{"formula": "tetragonal Hf2AlFeCa3SiO12", "sg": "I-42d, tetragonal", "xc": "r²SCAN+U", "energy of formation [eV per atom]": -3.4}
{"formula": "monoclinic Ge23SiO48", "sg": "C2, monoclinic", "xc": "r²SCANh", "energy of formation [eV per atom]": -1.8}
{"formula": "monoclinic praseodymium gadolinium gallium oxide PrGd7Ga8O24", "sg": "Cm, monoclinic", "xc": "r²SCAN", "energy of formation [eV per atom]": -2.9}
{"formula": "Bi6MoO12", "sg": "R-3", "xc": "r²SCAN", "energy of formation [eV per atom]": -1.5}